Calculated properties

hydroxylated α-cristobalite SiO2(101) (single silanols, 4.9 OH/nm²), band of the antisymmetric Ti-Cl stretch of Cl bonded to Ti (mixed with the bend of OH bonded to Hf and Ti; Hf-O stretch of OH bonded to Hf and Ti; the higher in wavenumber of 2 such; one mode per cell) at the reacting site after the step Hf-O-H* + TiCl4 → Hf-O-TiCl3* + HCl (earlier: HfCl4 binds at O-H and loses Cl as HCl, then H2O replaces the grafted group's Cl with OH, releasing HCl (three times)), supercell cross-section 1.6 nm²; r2SCAN+rVV10 (remark: such values missed their lab check in r2SCAN+rVV10; the product may have lower forms); harmonic wavenumber 498 cm-1